{"compound": "PdTeSe", "space_group": "P2_13", "method": "PBE", "remark": "doubtful: it includes the strain energy of another functional's geometry", "energy of mixing ΔE_mix (reference states: PdSe2 and PdTe2, both in space group Pa-3) [meV/atom]": 4.520}